gaseous Al(SiH3)Cl2, name: dichloro(silyl)aluminium by binary-encounter-Bethe (BEB) theory on Hartree-Fock orbitals with an ωB97M-V threshold (remark: not checked against measurements) => peak total electron-impact ionization cross section 13.1 Å², electron energy at the peak of the ionization cross section 64 eV
gaseous CuCp(PH3), name: (cyclopentadienyl)(phosphine)copper by binary-encounter-Bethe (BEB) theory on Hartree-Fock orbitals with an ωB97M-V threshold (remark: not checked against measurements; Hartree-Fock's electronic state may differ from DFT's) => peak total electron-impact ionization cross section 17.2 Å², electron energy at the peak of the ionization cross section 84 eV
gaseous ScCl3(SMe2), name: trichloro(dimethyl sulfide)scandium by binary-encounter-Bethe (BEB) theory on Hartree-Fock orbitals with an ωB97M-V threshold (remark: not checked against measurements; Hartree-Fock's electronic state may differ from DFT's) => peak total electron-impact ionization cross section 20.9 Å², electron energy at the peak of the ionization cross section 72 eV
gaseous GaMe2(dmp), name: (3-dimethylaminopropyl)dimethylgallium by binary-encounter-Bethe (BEB) theory on Hartree-Fock orbitals with an ωB97M-V threshold (remark: not checked against measurements) => peak total electron-impact ionization cross section 24.1 Å², electron energy at the peak of the ionization cross section 76 eV
gaseous Si(OH)2(OEt)2, name: diethoxydihydroxysilane by binary-encounter-Bethe (BEB) theory on Hartree-Fock orbitals with an ωB97M-V threshold (remark: not checked against measurements) => peak total electron-impact ionization cross section 18.8 Å², electron energy at the peak of the ionization cross section 87 eV
gaseous In(NHMe)3, name: tris(methylamido)indium by binary-encounter-Bethe (BEB) theory on Hartree-Fock orbitals with an ωB97M-V threshold (remark: not checked against measurements) => peak total electron-impact ionization cross section 20.1 Å², electron energy at the peak of the ionization cross section 77 eV
gaseous IrMe, name: methyliridium by binary-encounter-Bethe (BEB) theory on Hartree-Fock orbitals with an ωB97M-V threshold (remark: not checked against measurements; Hartree-Fock's electronic state may differ from DFT's) => peak total electron-impact ionization cross section 9.48 Å², electron energy at the peak of the ionization cross section 69 eV
gaseous PhCF3, name: trifluoromethylbenzene by binary-encounter-Bethe (BEB) theory on Hartree-Fock orbitals with an ωB97M-V threshold => peak total electron-impact ionization cross section 15.4 Å²